a collision-limit estimate on ωB97M(2)//PBE0-D3(BJ) predicts that the gas-phase reaction Hf(NiPr2)(OMe)3 → Hf(OMe)3 + NiPr2 (remark: not checked against measurements) has a log10 of the upper limit to the high-pressure-limit rate constant (s⁻¹) at 200 °C of -21.3, a log10 of the upper limit to the high-pressure-limit rate constant (s⁻¹) at 300 °C of -13.9 and a log10 of the upper limit to the high-pressure-limit rate constant (s⁻¹) at 400 °C of -8.7.
HSE06//r²SCAN+rVV10 predicts that the reaction 1/2 Cl2(g) → Cl(surface) on InP(110) + 12.2 Cl/nm² (adsorbed on the bare surface) (1.47 nm² cell) (remark: r2SCAN+rVV10 missed its lab check on metals; a rebuilt layer, which a real surface needn't reach) has a coverage-averaged reaction energy, 10.9 nm⁻² → this coverage of -1.21 eV.
r²SCAN gives a vacancy–Ru defect pair (V_Al–Ru_i) in trigonal Ni2Al3 in P-3m1, #164 (vacancy on the 2d Al site, in a hole beside the vacant site) (remark: not checked against measurements) a formation energy relative to that of Ru on Al's site, at the 2d Al site of -0.16 eV, an E_f − E_f,min for Ru sites, Ni-rich limit bounded by zero native defect formation energy of 2.37 eV, an E_f − E_f,min for Ru sites, Al-rich limit bounded by zero native defect formation energy of 3.15 eV and a ΔEf relative to the most stable Ru site (midpoint chemical potentials) of 2.70 eV.
one-shot HSE06 on r²SCAN+rVV10 orbitals and geometries gives a free-standing (111) film of 6 cation layers cut from polar orthorhombic (Pca21) HfO2 (polar axis c, with 1 × (OH⁻ added on the positive face and H⁺ added on the negative face), doped with 2 N for O and 1 O vacancy per 45 Å² cell, dopants in the middle layers) (remark: not checked against measurements; the doped film is only metastable) a ΔE_sol (reactant NH3, product H2O) of 3.006 eV per N.
r²SCAN on r²SCAN+rVV10 geometries gives a Cl atom (bonded to W; Cl-W 2.29 Å) of intact adsorbed WOCl4 on Al2O3(0001) (α phase, clean surface) (coverage 0.73 per nm²) (remark: partly dissociated, with a bond stretched by over 18%; at best metastable, as a reacted form is lower; a bond of the surface opens; less sure, as electrons probably drifted into a level that the hole pulls down) a Bader charge of Cl with the core hole (hole charge included) of 0.12 e and an increase in the adsorbate's Bader electron population with the core hole (an overestimate of the charge transfer) of 0.34.
HSE06 ΔSCF on r²SCAN geometries gives a Ga atom (neighbours O at 1.82, 1.87 and 1.92 Å; H at 1.54 Å; nearest metal Zn at 2.96 Å; 1.54 Å from the defect) at an O vacancy holding one H (charge -1; as H on metal; the missing O was bonded to 2 Ga and 1 Zn; nearest metals Zn at 1.7 Å, Ga at 1.7 Å, Ga at 2.1 Å, Zn at 3.4 Å and Ga at 3.5 Å) in amorphous oxide of Ga and Zn in the atomic ratio 1:1 (remark: not checked against measurements; a learned potential made the glass; metals trap two of the electrons; without the cell's charged background, about 0.2 eV higher per unit of positive charge) a Ga 2p core-level shift (CLS) from the mean Ga binding energy in the pristine film of -0.45 eV.
ωB97M-V/SMD//B3LYP-D4 predicts that the aqueous oxidation of the Si-H bond of SiH-H on an edge of a ten-atom cage cut from silicon and capped with H, as on a (100) face (a cluster model of silicon) by H2SO5 (3 further explicit waters, etchant at 1 mol/L, its parts already together, one-step oxidation) (remark: this method missed its lab check) has a ΔEel(separated reactants → reactant complex) of -24.4 kJ/mol and a relative electronic energy of the product complex (separated reactants set to zero) of -466.9 kJ/mol.
r²SCAN on r²SCAN+rVV10 geometries predicts that a surface Ti atom (bonded to 5 N, and to O of the adsorbate; 0.1 Å below the adsorbate-free surface's top heavy atom; one of 3 alike) beside intact adsorbed Si(OEt)4 on bare TiN(100) (coverage 0.86 per nm²) has a ground-state q_Bader(Ti) of 1.89 e, a Bader charge of Ti with the core hole (hole charge included) of 1.51 e and a full span of initial-state Ti 2p3/2 XPS shifts within the set of like atoms (highest − lowest) of 0.05 eV.
transition-state theory on r²SCAN+rVV10 gives the reaction O-H* + O-Cu(hfac)* → (O)2Cu* + Hhfac (later ligand exchange; following O-H* + Cu(hfac)2 → O-Cu(hfac)* + Hhfac; the grafted Cu is bonded to one O and one OH of the surface) on a-SiO2 with 4.1 OH/nm² (1.45 nm² cell) (remark: this method missed its lab check on barriers; a higher saddle may lie on the way; a lower path may exist; may be largely strain; one patch of a glass that a learned potential made; the products lie above the transition state) a log10 of the rate constant in s⁻¹ at 100 °C of -6.4, a log10 of the rate constant in s⁻¹ at 200 °C of -2.3, a log10 of the rate constant in s⁻¹ at 300 °C of 0.3 and a log10 of the rate constant in s⁻¹ at 400 °C of 2.1.
r²SCAN on HSE06 geometries gives a vacancy–Ga defect pair (V_Mg–Ga_Mg) in MgO (charge +1, spin 1, about C2v symmetry, nucleus: Ga with 6 O at 1.97 to 2.10 Å, part of the defect, 3.57 Å from the atom with the most spin) (remark: the isotropic part lacks core polarization; in a test radical the isotropic part was over 25% off the all-electron value) an isotropic hf interaction constant a of ⁶⁹Ga of -5.16 MHz and an anisotropic part (A∥ − a_iso)/2 of the ⁶⁹Ga hyperfine interaction of 0.25 MHz.
r²SCAN+rVV10 on rev-vdW-DF2 geometries gives an ordered monolayer of C6H6O (R-OH → RO* + ½ H2, R = phenyl) on clean Mo(110) (4.09 molecules per nm², 2 per cell) (remark: this kind of calculation missed its lab check; such changes were mostly too negative; a ring has leant over, and binds through its carbons) a work function change upon coating of -1.20 eV.
r²SCAN ΔSCF on r²SCAN+rVV10 geometries gives a surface Rh atom (bonded to 9 Rh, and to O of the adsorbate; 0.1 Å above the adsorbate-free surface's top heavy atom; one of 3 alike) beside the adsorbed product of the step OMe* → O* + CH3* (earlier: OMe is adsorbed alone) on clean Rh(111) (coverage 1.01 per nm²) (remark: the product may have lower forms) a binding energy of the Rh 3d5/2 photoemission line (zero at the Fermi level, calibrated using one measured line) of 307.10 eV, an EB(Rh 3d5/2) − EB(substrate Rh 3d5/2) of -0.12 eV, an initial-state term of ΔEB(Rh 3d5/2) relative to the substrate line of -0.20 eV and a final-state (screening) contribution to the Rh 3d5/2 binding energy shift from the substrate line of 0.08 eV.
optB86b-vdW on r²SCAN geometries predicts that interstitial Re in cubic TiC in Fm-3m, #225 (remark: not checked against measurements; it pushes an atom of Ti off its site) has a Re defect formation energy (reference: elemental bulk Re) of 8.95 eV.
optB88-vdW//rev-vdW-DF2 predicts that the reaction SiH3N(CH3)2* → SiH2N(CH3)2* + H* on Si-terminated IrSi(011) (axes b < a < c) precovered with 3.8 N(CH3)2 per nm² (1.57 nm² cell) (remark: the same calculation in rev-vdW-DF2 missed its lab check on clean surfaces' barriers; the layer rearranges into a higher form than its reference, and a lower one may exist; the clean surface's value is doubtful) has a coverage-induced shift of the transition-state energy from its clean-surface value, both relative to the gas phase of 1.08 eV.
HSE06 on r²SCAN geometries gives an In atom (neighbours O at 2.05, 2.10, 2.12, 2.14 and 2.19 Å; nearest metal Ga at 3.09 Å; 3.77 Å from the defect) at an O vacancy holding one H (charge 0; as H on metal; the missing O was bonded to 1 In, 1 Ga and 2 Zn; nearest metals Zn at 1.9 Å, Ga at 1.9 Å, Zn at 2.4 Å, In at 2.4 Å and Ga at 2.6 Å) in amorphous In-Ga-Zn oxide (In:Ga:Zn = 3:2:1) (remark: not checked against measurements; a learned potential made the glass; this method's Ga and In couplings were 30 to 70% too small in two measured radicals; the isotropic part lacks core polarization; this form is never the stable one in HSE06) an isotropic hyperfine constant A_iso of ¹¹⁵In of 31.0 MHz, a ¹¹⁵In A-tensor principal value (smallest by absolute value) of 29.0 MHz, a principal hyperfine parameter Aii of ¹¹⁵In (second largest in magnitude) of 29.1 MHz and a ¹¹⁵In hyperfine coupling tensor principal component (largest in magnitude) of 35.1 MHz.
RPBE-D3//r²SCAN+rVV10 predicts that trisilylamine adsorbed on fluorinated rutile TiO2(110), with 5.2 terminal F and 5.2 bridging F per nm² (coverage 0.87 per nm², intact) (remark: not checked against measurements; the gap nearly closes, so it's sensitive to the cell and method; depends on the slab's thickness; the surface is metastable, as it has a lower form; at best metastable, as a reacted form is lower in r2SCAN+rVV10) has an electronic adsorption energy ΔE_ads, exothermic negative of -0.43 eV.
binary-encounter-Bethe (BEB) theory on G0W0 levels//ωB97X-D3(BJ) gives gaseous TaCl4(OtBu) (name: (tert-butoxo)tetrachlorotantalum) (remark: not checked against measurements) a peak electron-impact total ionization cross section (TICS) of 30.8 Å² and an electron energy at the peak of the ionisation cross section of 72 eV.
r²SCAN+rVV10 on rev-vdW-DF2 geometries predicts that an ordered monolayer of the phosphonic acid C18H39O3P (R-PO(OH)2 → RPO3H* + ½ H2, R = octadecyl) on clean Nb(110) (5.21 molecules per nm², 2 per cell) (remark: this kind of calculation missed its lab check; such changes were mostly too negative) has a work function change upon coating of -2.58 eV.
r²SCAN gives Hf on Y's site in cubic Y2O3 in Ia-3 (on the Y site with 6 O neighbours at a mean 2.28 Å, net spin 0 μB at charge +1 and 1 μB at charge 0, in a metastable form at charge +1) (remark: this method missed its lab check) an E(+1/0) - E_VBM of 4.37 eV and an E_CBM - E(+1/0) of 0.30 eV.
HSE06 on r²SCAN geometries predicts that a Zn atom (bonded to 4 O; 3.55 Å from the defect) at interstitial H (charge -1; as a hydroxyl; nearest metals Zn at 2.5 Å, In at 2.7 Å, Zn at 2.7 Å, Zn at 2.8 Å and In at 3.1 Å) in non-crystalline In–Ga–Zn oxide with [In]:[Ga]:[Zn] = 2:1:3 (remark: such values missed their lab check; a learned potential made the glass; metals trap two of the electrons, and in HSE06 such forms are almost never as stable as charge +1; includes a lasting rearrangement of the glass) has an electric quadrupole interaction constant C_Q(⁶⁷Zn) of 13.8 MHz.
HSE06-D3(BJ)//r²SCAN+rVV10 with a CCSD(T) cluster correction gives the reaction Si-H* + SiH3Me → Si-SiH2Me* + H2 (ligand exchange on a hydrogen-ended surface) on hydrogen-passivated Si(100)-2×1 surface with one H bonded to each dimer Si atom (1.18 nm² cell) (remark: not checked against measurements; a lower path may exist) a transition-state energy above the adsorbed reactants of 2.77 eV, a ΔE‡ relative to separated reactants of 2.46 eV and an overall ΔE‡ including the desorption step (greatest rise from any state to any that follows it) of 2.77 eV.
r²SCAN gives an O atom (bonded to 3 Ga at 1.82 to 2.15 Å) in amorphous In-Ga oxide (In:Ga = 1:2) (defect-free, quenched sample 6) (remark: such values missed their lab check; a learned potential made the glass) a C_Q(¹⁷O) of 5.69 MHz and an electric field gradient asymmetry parameter of 0.56.
RPBE on r²SCAN geometries predicts that Mo diffusing by the vacancy mechanism in orthorhombic ZrSi2 in Cmcm, #63 (on Zr's site, paired with a vacancy of Zr, axes c < a < b) (remark: not checked against measurements) has a binding energy of the solute–vacancy pair (positive values mean binding) of 0.36 eV.
RPBE on rescaled r²SCAN geometries predicts that O trapped at a vacancy of N in WN in Pm-3m (O next to 4 W) (remark: not checked against measurements; the lowest interstitial has a host atom off its site, which may take a high barrier to reach; in the undisturbed crystal it would dissolve less, bind to vacancies much more strongly and perhaps move faster) has an interstitial O–vacancy binding energy without zero-point correction (positive = attractive) of 3.19 eV and a trapping energy of interstitial oxygen at the vacancy (positive if trapping is favourable, including r2SCAN zero-point energy) of 3.19 eV.
PBEsol on HSE06 geometries predicts that a Mg–C defect pair (Mg_Al–C_N) in AlN (charge -1, spin 1/2, about C3v symmetry, nucleus: Al with 4 N at 1.90 to 1.93 Å, 2.82 Å from the atom with the most spin) (remark: the isotropic part lacks core polarization) has an isotropic hyperfine parameter a for ²⁷Al of 2.31 MHz and an axial part b of the aluminum-27 hyperfine interaction (A∥ = A_iso + 2b) of 0.60 MHz.
LAK on r²SCAN geometries predicts that AlN (P63mc) at a doping level of 1.3×10²¹ cm⁻³ (2.78% substitution of Al by C) (periodic array of neutral dopants, at the undoped r2SCAN lattice, site symmetry m, no spin-orbit coupling) (remark: not checked against measurements; the conduction band edge is ill-defined) has a dopant-induced shift of the lowest split conduction-band-edge level in the minority spin channel of -0.303 eV, a spectral weight, lowest split CBM level (minority spin) of 31 %, an energy of the second-lowest minority-spin CBM-derived level relative to the undoped CBM of -0.070 eV, a spectral weight of the second-lowest-energy component of the split conduction band minimum in the minority-spin channel of 54 %, a doping-induced energy shift of the 3rd-lowest sublevel of the split conduction band edge, minority spin of 0.806 eV and a SW of the third-lowest conduction-band-edge sublevel, minority spin of 10 %.
PBEsol (partly with r²SCAN force constants) + T-matrix and Boltzmann transport predicts that La incorporated on the C sublattice in 4H-SiC (4H polytype, hexagonal (h) C site, charge +2, 1 unpaired electron, La relaxed off the site, no free-carrier scattering, 1e20 defects/cm³) (remark: the same calculation in r2SCAN missed its lab check on dopants that give free carriers; the defect's scattering is probably a little low; leaves out scattering by the defect's spin or reorientation; from a small supercell, whose images affect the defect strongly; sensitive to a small gap between the defect's levels) has a ⟨τph-def⁻¹⟩ at 2 THz (IFC perturbation only) of 1.1 ns⁻¹, a ⟨τph-def⁻¹⟩ at 3 THz (IFC perturbation only) of 8.4 ns⁻¹, a ⟨τph-def⁻¹⟩ at 4 THz (IFC perturbation only) of 58 ns⁻¹, a ⟨τph-def⁻¹⟩ at 6 THz (IFC perturbation only) of 180 ns⁻¹, a ⟨τph-def⁻¹⟩ at 8 THz (IFC perturbation only) of 210 ns⁻¹ and a ⟨τph-def⁻¹⟩ at 12 THz (IFC perturbation only) of 180 ns⁻¹.
r²SCAN + Boltzmann transport gives orthorhombic LuAlSi in Cmcm, #63 (remark: this method missed its lab check) an electrical resistivity due to phonon scattering at 295 K, current along a of 10.4 μΩ·cm, an electrical resistivity due to phonon scattering at 295 K, current along b of 25.6 μΩ·cm, a phonon-limited electrical resistivity along c at 295 K of 13.3 μΩ·cm and a phonon-limited electrical resistivity at 295 K, averaged over directions of 14.2 μΩ·cm.
HSE gives Co incorporated on the La sublattice in A-type La2O3 (charge 0, spin 2, about Cs symmetry, nucleus: Co with 4 O at 1.83 to 1.95 Å, part of the defect and with the most spin) (remark: not checked against measurements) a quadrupolar coupling constant CQ of ⁵⁹Co of 141 MHz and an asymmetry parameter η of 0.80.
r²SCAN+rVV10 predicts that Si(OEt)4 adsorbed on bare θ-TaN(0001), ending in Ta (coverage 1.12 per nm², intact) (remark: this method missed its lab check; the surface is metastable, as it has a lower form; at best metastable, as a reacted form is lower in r2SCAN+rVV10) has an electronic adsorption energy ΔE_ads, exothermic negative of -2.95 eV.
r²SCAN+rVV10 on rescaled rev-vdW-DF2 geometries predicts that W(100) with one top-layer W atom replaced by Sc (remark: the same calculation in rev-vdW-DF2 missed its lab check on pure metals) has an energy to replace one tungsten atom with scandium using the elemental solids as reservoirs of -2.18 eV and an energy of segregation from the corresponding site 4.6 Å deep to this site (negative if favorable) of -2.99 eV.
optB88-vdW//rev-vdW-DF2 predicts that the reaction SiBr2CH3* → SiBrCH3* + Br* on Si-terminated hexagonal MoSi2(10-11) (remark: the same calculation in rev-vdW-DF2 missed its lab check; no saddle, as the path falls straight to the products) has an Ea along the proposed path (from the adsorbed reactant) of 0.09 eV.